## NiLiBC in P4/nmm
DFT-LDA results
formation energy per atom: 0.54 eV per atom

## B2 CuPd in Pm-3m, +2% strain along the [110] axis, no transverse cell relaxation
r2SCAN meta-GGA results
lowest optical-branch frequency at the BZ center (negative for an imaginary mode): 195.2 cm^-1